LAK on r2SCAN geometries gives Bi-doped 3C-SiC (F-43m, 4.5×10²⁰ cm⁻³, 0.926% of C sites substituted) (non-SOC calculation, ordered array of neutral impurities, host at its undoped r2SCAN lattice constants) (remark: not checked against measurements) a shift of the conduction band edge on doping (aligned at the host's cores) of -0.080 eV, a spectral weight kept by the conduction band edge of 97 % and a share of the conduction band edge on Bi of 1.5 %.